With transition-state theory on r2SCAN+rVV10, we obtain for trimethylaluminium adsorbed on a full inhibitor layer of butanethiol (bound by BuSH → C4H9S* + ½ H2; 5.7 per nm²), less one molecule per cell, on clean ruthenium (0001) surface (1.57 nm² cell, gas at 10 Pa) (remark: not checked against measurements; with estimated vibrations) a lg θeq for molecular adsorption at 250 °C, with no reactions considered of -8.5. Calculations on SiH2I2 adsorbed on a full inhibitor layer of (dimethylamino)trimethylsilane (bound by SiMe3(NMe2) → SiC5H14N* + ½ H2; 2.0 per nm²), less one molecule per cell, on bare W(110) (1.48 nm² cell, gas at 10 Pa) with transition-state theory on r2SCAN+rVV10 (remark: not checked against measurements; with estimated vibrations) yield a lg θeq for molecular adsorption at 400 °C, with no reactions considered of 0.0. With transition-state theory on optB88-vdW//r2SCAN+rVV10, we obtain for trichloro(cyclopentadienyl)hafnium adsorbed on a full inhibitor layer of acetic acid (bound by AcOH + OH* → C2H3O2* + H2O; 3.4 per nm²) on amorphous SiO₂ with 4.1 OH per 100 Å² of surface (1.45 nm² cell, gas at 10 Pa) (remark: not checked against measurements; one patch of a glass that a learned potential made; the slab has a lower form; with estimated vibrations) a lg θeq for molecular adsorption at 250 °C, with no reactions considered of -5.8. With transition-state theory on r2SCAN+rVV10, we obtain for MoCl5 adsorbed on a full inhibitor layer of aniline (bound by aniline → C6H6N* + ½ H2; 4.3 per nm²) on bare NiAl(110) (0.92 nm² cell, gas at 10 Pa) (remark: not checked against measurements; the adsorbed precursor is ionized, so this holds only at about one per cell; with estimated vibrations) a lg θeq for molecular adsorption at 400 °C, with no reactions considered of -6.0. Calculations on trichloro(cyclopentadienyl)hafnium adsorbed on m-ZrO₂(-111) hydroxylated with 4.5 bridging OH nm⁻² (1.33 nm² cell, gas at 10 Pa) with transition-state theory on HSE06-D3(BJ)//r2SCAN+rVV10 (remark: not checked against measurements; includes a rearrangement of the surface) yield a lg θeq for molecular adsorption at 250 °C, with no reactions considered of 0.0. With transition-state theory on rev-vdW-DF2//r2SCAN+rVV10, we obtain for H2 adsorbed on a full inhibitor layer of (dimethylamino)trimethylsilane (bound by SiMe3(NMe2) + H* → SiC3H9* + C2H7N; 2.5 per nm²) on amorphous HfO₂ with 6.7 OH per 100 Å² of surface (1.19 nm² cell, gas at 10 Pa) (remark: r2SCAN+rVV10 missed its lab check on layers' densities and losses; one patch of a glass that a learned potential made) a lg θeq for molecular adsorption at 250 °C, with no reactions considered of -7.8. With transition-state theory on optB88-vdW//r2SCAN+rVV10, we obtain for MoO2Cl2 adsorbed on a full inhibitor layer of butylphosphonic acid (bound by BuPO3H2 → PC4H10O3* + ½ H2; 5.6 per nm²), less one molecule per cell, on pristine TiN(100) (1.78 nm² cell, gas at 10 Pa) (remark: not checked against measurements; the adsorbed precursor is ionized, so this holds only at about one per cell; with estimated vibrations) a lg θeq for molecular adsorption at 400 °C, with no reactions considered of -6.9. With transition-state theory on HSE06-D3(BJ)//r2SCAN+rVV10, we obtain for MoF6 adsorbed on a full inhibitor layer of ethanol (bound by EtOH + OH* → C2H5O* + H2O; 5.4 per nm²) on amorphous Al₂O₃ with 7.2 OH per 100 Å² of surface (1.11 nm² cell, gas at 10 Pa) (remark: not checked against measurements; one patch of a glass that a learned potential made; the adsorbed precursor has a lower state, perhaps behind a barrier; the slab has a lower form; with estimated vibrations) a lg θeq for molecular adsorption at 400 °C, with no reactions considered of -11.5. Calculations on SiHCl3 adsorbed on Si₀.₅Ge₀.₅(100)-2×1 surface with one hydrogen atom bonded to each end of every dimer (1.22 nm² cell, gas at 10 Pa) with transition-state theory on HSE06-D3(BJ)//r2SCAN+rVV10 (remark: not checked against measurements; one random arrangement of the alloy) yield a lg θeq for molecular adsorption at 250 °C, with no reactions considered of -8.0. Calculations on MoO2Cl2 adsorbed on a full inhibitor layer of benzotriazole (bound by benzotriazole + NH2* → C6H4N3* + NH3; 3.4 per nm²), less one molecule per cell, on amorphous Si3N4 with 4.3 NH2 and 4.3 NH per nm² (1.16 nm² cell, gas at 10 Pa) with transition-state theory on optB88-vdW//r2SCAN+rVV10 (remark: not checked against measurements; one patch of a glass that a learned potential made; the slab has a lower form; with estimated vibrations) yield a lg θeq for molecular adsorption at 400 °C, with no reactions considered of -4.7. With transition-state theory on optB88-vdW//r2SCAN+rVV10, we obtain for benzaldehyde adsorbed on bare Cu(111) (0.88 nm² cell, gas at 10 Pa) (remark: not checked against measurements) a lg θeq for molecular adsorption at 250 °C, with no reactions considered of -10.0. Calculations on bis(ethylcyclopentadienyl)ruthenium adsorbed on a full inhibitor layer of ethanol (bound by EtOH + OH* → C2H5O* + H2O; 4.1 per nm²), less one molecule per cell, on amorphous TiO₂ with 4.1 OH per 100 Å² of surface (1.46 nm² cell, gas at 10 Pa) with transition-state theory on r2SCAN+rVV10 (remark: not checked against measurements; one patch of a glass that a learned potential made; with estimated vibrations) yield a lg θeq for molecular adsorption at 250 °C, with no reactions considered of -7.6.